At the PBE level, La₄As₃ (#166) shows an E_form of -1.29 eV/atom.

According to r2SCAN+U, BiMn₂O₂(PO₄) (#62) has a largest site-resolved magnetic moment of 4.18 μ_B, a magnetisation μ_0M of 0.00 T and a min(E_non-FM) − E_FM of -14 meV per magnetic atom.

At the r2SCAN+rVV10 level, Tl₃TaTe₄ (#217) shows a cell volume per atom of 35.6 Å3/atom.

At the r²SCAN level, BaCrO₃ (#140) shows a theoretical density of 6.56 g/cm3, an energy above the convex hull of competing phases of 111 meV atom⁻¹ and a cohesive energy of 5.39 eV/atom.